Calculated properties

At the PBEsol level, Nb<sub>3</sub>Mo<sub>4</sub> (R3m) shows an average DOS within approximately ±0.4 eV of the Fermi level of 0.561 states/eV per atom.

According to HSE06, Mg<sub>2</sub>HfPt<sub>3</sub> (P-3m1) has an average DOS within approximately ±0.4 eV of the Fermi level of 0.369 states/eV per atom.

At the r2SCAN+D3(BJ) level, the P<sub>S</sub> defect (site 3 of 5) in NbW<sub>3</sub>S<sub>5</sub>Te<sub>3</sub> (P3m1) (1 in every 15 substituted) (remark: doubtful) shows an average DOS within approximately ±0.4 eV of the Fermi level of 0.370 states/eV per atom.

At the HSE06 level, Y2Sc2CdIn11 (Cm) (close pair) shows an average DOS within approximately ±0.4 eV of the Fermi level of 0.365 states/eV per atom.

According to mBEEF, the neutral V<sub>Si</sub> defect in Ti<sub>3</sub>Cr<sub>2</sub>Si<sub>3</sub> (P6<sub>3</sub>/mcm) (supercell size: 32 atoms) (remark: doubtful: the average over energy may be far from the value at the Fermi level itself, and can even change the other way) has an average DOS within approximately ±0.4 eV of the Fermi level of 0.680 states/eV per atom.

According to mBEEF, Y<sub>9</sub>In<sub>3</sub>O<sub>2</sub> (P-3m1) has an average DOS within approximately ±0.4 eV of the Fermi level of 0.797 states/eV per atom.

At the r2SCAN+rVV10 level, the neutral V<sub>Y</sub> defect in Y<sub>2</sub>Sc<sub>4</sub>Ge<sub>3</sub>O<sub>2</sub> (I4/mmm) (supercell size: 33 atoms) shows an average DOS within approximately ±0.4 eV of the Fermi level of 0.380 states/eV per atom.

According to r²SCAN, the neutral V<sub>Fe</sub> defect (site 3 of 6) in MnFe<sub>9</sub>CoPt (P4mm) (supercell size: 24 atoms) has an average DOS within approximately ±0.4 eV of the Fermi level of 0.605 states/eV per atom, a near-E<sub>F</sub> spin polarization of -56.15 %, a total magnetic moment per cell of 59.4 μB and a highest spin magnetic moment among all atomic sites of 3.628 μB.